With transition-state theory on HSE06-D3(BJ)//r2SCAN+rVV10, we obtain for the etch step (*Ge)(*Si)GeF2 + HF(g) → (*Ge)GeF3 + *SiH (HF breaking the Ge-Si back bond; once the site has reacted with 1 F2) on Si0.5Ge0.5(100)-(2×1), with one F on each dimer atom (at the Ge that starts bonded to F at 1.72, F at 1.78, Si at 2.40 and Ge at 2.43 Å, whose 2.40 Å bond breaks, 1.22 nm² cell) (remark: r2SCAN+rVV10 missed its lab check on barriers; one random arrangement of the alloy) a log10 of the elementary-step rate per free surface site in s⁻¹ from the gas at p = 1 Torr and T = 25 °C of -24.0, a log10 of the elementary-step rate per free surface site in s⁻¹ from the gas at p = 1 Torr and T = 250 °C of -12.5, a log10 of the elementary-step rate per free surface site in s⁻¹ from the gas at p = 1 Torr and T = 600 °C of -6.3, a log10 of the rate constant in s⁻¹ for reaction from the adsorbed state at 25 °C of -20.3, a log10 of the rate constant in s⁻¹ for reaction from the adsorbed state at 250 °C of -6.1 and a log10 of the rate constant in s⁻¹ for reaction from the adsorbed state at 600 °C of 1.5.
With hybrid DFT (HSE06), we obtain for a Si vacancy with added 3 H near the interface of SiO$_2$ on Si$_{0.75}$Ge$_{0.25}$(001) strained to Si (3.5 Å from interface 1 on the Si$_{0.75}$Ge$_{0.25}$ side) (remark: one site in one model; shallow levels aren't counted) a lowest-energy charge state with the Fermi level at the Si$_{0.75}$Ge$_{0.25}$ valence band edge of 0.00 e and a stable charge q at the Si$_{0.75}$Ge$_{0.25}$ conduction-band edge Fermi level position of -1 e.
With r2SCAN+rVV10, we obtain for the reaction S-S + HBr → S-Br + H-S of one molecule with one S-S bond in vitreous GeS$_2$ (one bond chosen as typical (2.06 Å), attacked S coordinated by 1 S and 1 Ge, leaving S by 1 S and 1 Ge, angle to the bond 94°) (remark: not checked against measurements; a learned potential made the glass) an energy of the pre-reaction complex relative to the gas-phase molecule and the bare glass of -0.38 eV.
Calculations on a Ga–vacancy defect pair (Ga$_\text{Hf}$–V$_\text{O}$) in HfZrO$_4$ (HZO) in Pc (at an O site coordinated by 2 Hf and 1 Zr (mean distance 2.11 Å), magnetic moment 1 μB in charge state 0 and 0 μB in charge state -1) with DFT (r2SCAN) (remark: one charge is never the lowest (negative U); one vibration describes it poorly; the host also self-traps holes; such barriers missed their lab check, and real ones can be far lower) yield an E$_b$,p (classical, CC diagram, q = -1 before capture) of 0.28 eV and a Marcus barrier height for hole trapping at the defect with charge -1 of 0.17 eV.
With rev-vdW-DF2//r2SCAN+rVV10, we obtain for the ligand transfer F* + SiCl3(CH3) → Cl* + SiFCl2(CH3), which hands Cl to a top Al atom (originally bonded to 2 O and 2 F) on a-Al$_2$O$_3$ with 7.2 F/nm² (surface area of 1.11 nm² per cell) (remark: not checked against measurements; one patch of a glass that a learned potential made; the surface is metastable, as it has a lower form) an energy of the most strongly bound state found relative to the separated reactants of -0.96 eV and a ΔE from the most strongly bound state found to the isolated products of 0.74 eV.
Calculations on an N atom (in C8H19MoN2S; bonded to C and Mo; one of 2 alike) of the adsorbed product of the step O-Mo(NtBu)2(NMe2)* + H2S → O-Mo(NtBu)2(SH)* + HNMe2 (earlier: Mo(NtBu)2(NMe2)2 binds at O-H and loses NMe2 as HNMe2) on SiO$_2$(101) (α-cristobalite, single SiOH: 4.9 nm⁻²) (adsorbed at an areal density of 0.61/nm²) with r2SCAN+rVV10 (remark: the product may have lower forms) yield a N–C bond length of 1.45 Å, a N–Mo bond length of 1.74 Å and a vertical distance above the highest heavy atom of the adsorbate-free surface of 2.0 Å.
With ωB97X-D3(BJ), we obtain for the activated complex in the gas-phase protolytic reaction between SiBr$_3$OCH$_3$ and CH$_3$OH that yields SiBr$_2$(OCH$_3$)$_2$ and HBr (reaction path with 2S+1 = 1) a Si···Br separation in the bond undergoing cleavage of 2.71 Å, a Mayer bond order (MBO) of the Si–Br bond being broken of 0.55, a H···O separation in the bond undergoing cleavage of 1.03 Å, a Mayer bond order (MBO) of the H–O bond being broken of 0.73, a distance between the Si and O atoms of the bond being made of 1.80 Å and a Mayer bond index for the forming Si-O bond of 0.80.
With optB88-vdW//rev-vdW-DF2, we obtain for the reaction CH3CH2I* → CH2CH2I* + H* on Mo(110) precovered with 5.3 I per nm² (1.12 nm² cell) (remark: the same calculation in rev-vdW-DF2 missed its lab check on clean surfaces' barriers; the barrier may be too high, as the path starts above the reactants' lowest state; the clean surface's value is doubtful; the saddle is mainly another motion than the bond's breaking; further bonds break past the saddle) a transition-state energy relative to that on the clean surface, both referenced to the gas phase of 1.10 eV.
With DD-PBE0, we obtain for H_i in a-In-Sn-Zn-O (In:Sn:Zn = 3:1:2) (remark: a learned potential made the glass; not checked against measurements) a standard deviation over sites of the (+1/-1) transition level (only hydride configurations counted for charge -1) of 0.18 eV.
Calculations on N on O's site next to Ti on In's site in bixbyite In2O3 in Ia-3 (in its lowest form at each charge) with DFT (r2SCAN) (remark: not checked against measurements) yield a (+2/0) thermodynamic transition level above the valence band edge of 0.96 eV, a pressure coefficient of ε(+2/0) − E$_V$ of -12 meV/GPa and a pressure coefficient of E$_C$ − ε(+2/0) of 46 meV/GPa.
Calculations on a Ge dangling bond (backed by two Ge and one O) near the interface of GeO2 on Ge(001) (0.9 Å into the Ge from interface 1, total charge -1, reaction: Ge-H → bare Ge + H in a nearby bond) with HISS (remark: one path at one site in one model; more than one step, with one saddle converged; a carrier stays in the bands, so the reacting atoms have another charge; not checked against measurements) yield a forward reaction barrier of 2.27 eV and an activation energy for the reverse reaction, E$_a$,r of 0.74 eV.
With HSE06 ΔSCF, we obtain for a C atom (bonded to 3 C at 1.56 to 1.57 Å; 0.5 Å from the defect's centre; 6.5 Å into the 4H-SiC from the interface) at a Si vacancy (charge +1; spin moment 1 μB; 6.8 Å into the 4H-SiC from the interface) in a stack of SiO2 on 4H-SiC(11-20) (remark: atoms' shifts narrowly missed their lab check; one small model of the interface; the mean of any spin-split line; atoms move off their sites) a C 1s core-level shift relative to the same atom in the defect-free structure of 2.65 eV.
Calculations on K incorporated on the Zr sublattice (K$_\text{Zr}$) in ZrN (zirconium nitride) in Fm-3m with DFT (r2SCAN) yield a q$_{Bader}$(K) of 0.61 e, a local magnetic moment on K of 0 μB, a relaxation volume ΔV$_{rel}$ of 6.3 Å3 and a minimum K-N distance of 2.45 Å.
With LAK on r2SCAN geometries, we obtain for an O atom (bonded to 1 In and 3 Zn; 3.10 Å from the defect) at an O vacancy (charge 0; the missing O was bonded to 1 In and 3 Zn; nearest metals In at 1.7 Å, Zn at 1.8 Å, Zn at 2.1 Å, Zn at 2.5 Å and In at 3.3 Å) in amorphous indium-zinc oxide (1:3 In:Zn) (remark: such values missed their lab check; a learned potential made the glass; it may ionize in a larger cell) a ¹⁷O NMR quadrupolar coupling parameter C_Q of -1.68 MHz.
With LAK on r2SCAN geometries, we obtain for an In atom (with a share of the trapped electrons; neighbours O at 2.08, 2.15, 2.37 and 2.37 Å; nearest metal In at 2.86 Å; 4.79 Å from the defect) at interstitial H (charge -1; as a hydroxyl; nearest metals Ga at 2.5 Å, Ga at 2.5 Å, Ga at 2.5 Å, Ga at 2.6 Å and In at 2.8 Å) in amorphous indium-gallium oxide (1:2 In:Ga) (remark: such values missed their lab check, which had only other elements; a learned potential made the glass; metals trap two of the electrons, and in HSE06 such forms are almost never as stable as charge +1; includes a lasting rearrangement of the glass) a C_Q(¹¹⁵In) of -357 MHz and an EFG asymmetry parameter η of 0.39.
Calculations on a Hf atom (bonded to 3 N and 5 C, and to F of the surface) of intact adsorbed HfCp(NMe2)3 on fluorinated m-HfO$_2$(-111) at a coverage of 18.3 F atoms nm⁻² (adsorbed at an areal density of 0.76/nm²) with r2SCAN ΔSCF on r2SCAN+rVV10 geometries (remark: its lab check passed, but had no case like this; the surface is metastable, as it has a lower form; a bond of the surface opens; less sure for a transition metal in a compound) yield a Hf 4f7/2 BE shift from the substrate signal of -1.26 eV, an initial-state contribution to the Hf 4f7/2 core-level shift relative to the substrate peak of -1.22 eV and a ΔBE_final(Hf 4f7/2) vs. substrate peak of -0.04 eV.
With ωB97X-D3(BJ), we obtain for gaseous RuH(CH3O)Cl2(CO)2 a total dipole moment of 3.88 D.
Calculations on a surface O atom (bonded to H and Ga, and to W of the adsorbate; donating an H bond to O; 1.4 Å below the adsorbate-free surface's top heavy atom) beside the adsorbed product of the step O-W(NtBu)2(NMe2)* + H2O → O-W(NtBu)2(OH)* + HNMe2 (earlier: W(NtBu)2(NMe2)2 binds at O-H and loses NMe2 as HNMe2) on amorphous InGaZnO4 with 6.9 OH per nm² (coverage 0.86 per nm²) with HSE06 ΔSCF on r2SCAN+rVV10 geometries (remark: its lab check passed, but had no case like this; one small patch, and a learned potential made the glass; the surface is metastable, as it has a lower form; the product may have lower forms) yield an O 1s core ionization energy (relative to the vacuum level of the surface with no adsorbate, calibrated using one experimental peak) of 535.89 eV and an O 1s BE shift from the substrate signal of 1.35 eV.
Calculations on the reaction ZrCpCl2* + AlH3Cl* → ZrHCpCl2* + AlH2Cl* on Al-terminated D023-ZrAl3(110) with optB88-vdW//rev-vdW-DF2 (remark: the same calculation in rev-vdW-DF2 missed its lab check) yield an activation barrier from reactants adsorbed at infinite separation of 1.00 eV.
Calculations on an O atom (bonded to 3 Ga; 3.56 Å from the defect) at interstitial H (charge -1; as H on metal; nearest metals Ga at 1.7 Å, Ga at 1.9 Å, Ga at 2.7 Å, Ga at 3.3 Å and Ga at 3.4 Å) in amorphous Ga-Zn oxide (Ga:Zn = 5:1) with DFT (r2SCAN) (remark: not checked against measurements; a learned potential made the glass; usually not the lowest form at this charge; without the cell's charged background, about 0.2 eV higher per unit of positive charge; with the core hole its sign may differ) yield an initial-state O 1s core-level binding energy shift relative to the O average in the defect-free film of -0.04 eV and an O 1s BE shift (initial state only, same atom, defective minus pristine) of -0.11 eV.
Calculations on an O atom (bonded to 1 In, 1 Ga and 2 Zn; 2.93 Å from the defect) at interstitial H (charge -1; as a hydroxyl; nearest metals Ga at 2.4 Å, Zn at 2.4 Å, In at 2.7 Å, Ga at 3.0 Å and Ga at 3.0 Å) in amorphous mixed oxide of indium, gallium and zinc in the atomic proportions 1:3:2 with DFT (r2SCAN) (remark: such values missed their lab check; a learned potential made the glass; metals trap two of the electrons, and in HSE06 such forms are almost never as stable as charge +1) yield a ¹⁷O NMR quadrupolar coupling parameter C_Q of 3.70 MHz and an EFG asymmetry parameter η of 0.17.
Calculations on a Sn interstitial defect (Sn$_\text{i}$) in IrSi (iridium monosilicide) in Pnma with RPBE on r2SCAN geometries (remark: not checked against measurements; it pushes an atom of Si off its site) yield a heat of solution of Sn from bulk tin of 2.74 eV.
Calculations on O-deficient site (V_O) with 2 H added, close to the monoclinic HfO$_2$(001)/a-SiO$_2$ interface (at a depth of 2.5 Å in monoclinic HfO$_2$ from interface 1) with DFT (r2SCAN) (remark: one site in one model; this method missed its lab check) yield an O–H bond length in charge state +2 of 0.968 Å, a harmonic O-H stretch wavenumber, charge state +2 of 3723 cm-1, an anharmonic O–H stretching frequency, charge state +2 of 3551 cm-1, an O-D stretch frequency in the harmonic approximation, charge state +2 of 2710 cm-1 and a ν$_{anh}$(O-D), charge +2 of 2619 cm-1.
With TASK on r2SCAN geometries, we obtain for AlP (F-43m) with C on 6.25% of the P sites (1.5×10²¹ cm⁻³) (periodic array of neutral dopants, at the undoped r2SCAN lattice, no spin-orbit coupling) (remark: the same calculation in HSE06 missed its lab check) a hole optical mass of 0.665 m_0 and an unscreened free-carrier plasma energy of 1.78 eV.